Computed values

| Compound | Symmetry | Case | Method | Result | observed |
|---|---|---|---|---|---|
| Li₂CeAs₂ | P3̄m1 | - | r2SCAN | density 4.68 g/cm3; decomposition energy (negative if stable) 12 meV atom⁻¹; cohesion energy 3.72 eV/atom | - |
| K4Hg3O4 | P4/mmm | - | r2SCAN+rVV10 | density 5.60 g/cm3; decomposition energy (negative if stable) 34 meV atom⁻¹; cohesion energy 2.65 eV/atom | - |
| La₃Cr₂N₆ | I4/mmm | - | PBE | density 6.76 g/cm3; decomposition energy (negative if stable) -74 meV atom⁻¹; cohesion energy 5.80 eV/atom; total DOS at the Fermi energy 0.41 per eV per atom | - |
| Sr₃ScAlP₄ | C2 | - | r2SCAN | density 3.21 g/cm3; decomposition energy (negative if stable) 51 meV atom⁻¹; cohesion energy 4.25 eV/atom | - |
| Li2SiF6 | P321 | - | r2SCAN | density 2.99 g/cm3; decomposition energy (negative if stable) -78 meV atom⁻¹; cohesion energy 4.84 eV/atom | density = 2.8 g/cm³ (hexagonal) |
| LiAlSiS4 | I-4 | - | r2SCAN+rVV10 | density 2.22 g/cm3; decomposition energy (negative if stable) 12 meV atom⁻¹; cohesion energy 4.36 eV/atom | - |
| Ba₂FeF₆ | I4/mmm | - | r2SCAN | density 5.37 g/cm3; cohesion energy 5.14 eV/atom | - |
| rubidium indium diselenide | R3̄m | - | r2SCAN+rVV10 | density 5.25 g/cm3; decomposition energy (negative if stable) 72 meV atom⁻¹; cohesion energy 3.26 eV/atom | - |
| TaNbN | P31m | - | r2SCAN | density 11.91 g/cm3; decomposition energy (negative if stable) -4 meV atom⁻¹; cohesion energy 7.44 eV/atom; total DOS at the Fermi energy 0.34 per eV per atom | - |
| CoCu2Be2 | I4/mmm | - | r2SCAN | density 7.15 g/cm3; decomposition energy (negative if stable) -5 meV atom⁻¹; cohesion energy 4.19 eV/atom; total DOS at the Fermi energy 0.21 per eV per atom | - |
| CaCo₃V₄O₁₂ | R3̄ | - | r2SCAN+U | density 5.11 g/cm3; decomposition energy (negative if stable) 58 meV atom⁻¹ | - |
| TiWO4 | I41md | - | r2SCAN | density 7.50 g/cm3; decomposition energy (negative if stable) 93 meV atom⁻¹; cohesion energy 6.62 eV/atom; total DOS at the Fermi energy 0.10 per eV per atom | - |
| potassium germanide | C2/c | - | r2SCAN | density 2.85 g/cm3; decomposition energy (negative if stable) 6 meV atom⁻¹; cohesion energy 2.65 eV/atom | KGe (cubic, P-43n): density = 2.78 g/cm³ |
| PaNbN₂ | R3̄m | - | r2SCAN | density 11.57 g/cm3; decomposition energy (negative if stable) 149 meV atom⁻¹; cohesion energy 7.07 eV/atom; total DOS at the Fermi energy 0.58 per eV per atom | - |
| NaRh₂As₂ | Pnma | - | r2SCAN+rVV10 | density 6.40 g/cm3; decomposition energy (negative if stable) 11 meV atom⁻¹; cohesion energy 4.36 eV/atom; total DOS at the Fermi energy 0.29 per eV per atom | - |
| 6H-perovskite Ba₃MgSb₂O₉ | - | - | r2SCAN | density 6.36 g/cm3; decomposition energy (negative if stable) -65 meV atom⁻¹; cohesion energy 5.10 eV/atom | - |
| GdRuOs | Imma | - | r2SCAN | density 13.71 g/cm3; decomposition energy (negative if stable) 14 meV atom⁻¹; cohesion energy 6.38 eV/atom; total DOS at the Fermi energy 1.02 per eV per atom | - |
| TiO2 | Cm | - | r2SCAN | density 3.91 g/cm3; decomposition energy (negative if stable) 104 meV atom⁻¹; cohesion energy 6.68 eV/atom | TiO2 (phase not stated): cohesive energy = 436 kcal/mol (298 K); TiO2 (rutile, P42/mnm): density = 4.25 g/cm³ (synthetic) |
| InIBr₂ | C2/m | - | optB86b-vdW | density 4.19 g/cm3; decomposition energy (negative if stable) 78 meV atom⁻¹ | - |
| BaAg4Ga4 | I422 | - | r2SCAN | density 7.18 g/cm3; decomposition energy (negative if stable) 125 meV atom⁻¹; cohesion energy 2.92 eV/atom; total DOS at the Fermi energy 0.19 per eV per atom | - |
| MgTa₂Rh₄Ir₄ | P4/mmm | - | PBE | density 14.92 g/cm3; decomposition energy (negative if stable) 190 meV atom⁻¹; cohesion energy 6.74 eV/atom; total DOS at the Fermi energy 0.80 per eV per atom | - |
| PdAsPO6 | P312 | - | r2SCAN | density 5.72 g/cm3; decomposition energy (negative if stable) 109 meV atom⁻¹; cohesion energy 4.42 eV/atom | - |
| CsGaSe₃ | P2₁/c | spin polarisation off | r2SCAN+rVV10 | density 4.60 g/cm3; cohesion energy 3.32 eV/atom | - |
| CaTiN₂ | I4̄2d | - | PBE | density 3.29 g/cm3; cohesion energy 5.77 eV/atom | - |
| CuHg₂InTe₄ | I4̄2m | - | r2SCAN | density 6.89 g/cm3; decomposition energy (negative if stable) 1 meV atom⁻¹; cohesion energy 2.32 eV/atom; total DOS at the Fermi energy 0.002 per eV per atom | - |
| LiNbN₂ | R3̄m | - | r2SCAN+rVV10 | density 4.95 g/cm3; decomposition energy (negative if stable) 118 meV atom⁻¹; cohesion energy 5.55 eV/atom | - |
| Mn₂CoPt | Fm3̄m | - | r2SCAN | density 11.23 g/cm3; cohesion energy 4.65 eV/atom; total DOS at the Fermi energy 0.48 per eV per atom | - |
| lithium metatitanate | C2/m | - | PBE | density 3.36 g/cm3; decomposition energy (negative if stable) -45 meV atom⁻¹; cohesion energy 5.62 eV/atom | Li2TiO3 (β, C2/c): density = 3.412 g/cm³ (ceramic, biphasic sample, nominal 50 mol% Li2TiO3 in Li4SiO4, XRD Rietveld refinement) |
| MnICl | Pmm2 | - | r2SCAN+U | density 3.49 g/cm3; decomposition energy (negative if stable) 75 meV atom⁻¹ | - |
| Sr₂Mg(BO₃)₂ | C2/m | - | PBE | density 4.10 g/cm3; decomposition energy (negative if stable) -9 meV atom⁻¹; cohesion energy 6.07 eV/atom | - |
| MnSc2Se4 | Fd-3m | - | r2SCAN+rVV10 | density 4.51 g/cm3; decomposition energy (negative if stable) 4 meV atom⁻¹; cohesion energy 4.92 eV/atom | - |
| BaSrAuBi | F4̄3m | - | r2SCAN+rVV10 | density 7.87 g/cm3; cohesion energy 3.62 eV/atom | - |